{"compound": "K2(NO3)(N3)", "space_group": "Amm2", "method": "r²SCAN+rVV10", "heat of formation [eV per atom]": -0.7}
{"compound": "beta-GaSe", "space_group": "P63/mmc", "method": "r2SCAN", "heat of formation [eV per atom]": -0.7, "expt.": "GaSe (phase not stated): formation enthalpy -146.4 kJ/mol (298 K)"}
{"compound": "zinc blende RuC", "method": "r²SCAN+rVV10", "heat of formation [eV per atom]": 0.4}
{"compound": "Ca2CrHf4V2Si3O24", "space_group": "C2, No. 5", "method": "r2SCAN", "heat of formation [eV per atom]": -3.1}
{"compound": "tetragonal NbRu", "method": "r2SCAN", "heat of formation [eV per atom]": -0.2}
{"compound": "Mg3CdPo4", "space_group": "P-3m1", "method": "r²SCAN+rVV10", "heat of formation [eV per atom]": -0.6}
{"compound": "tantalum boride (Ta5B12)", "space_group": "R-3m, No. 166", "method": "r2SCAN", "heat of formation [eV per atom]": -0.7}
{"compound": "TiMoC2", "space_group": "I41/amd", "method": "r2SCAN", "heat of formation [eV per atom]": -0.5}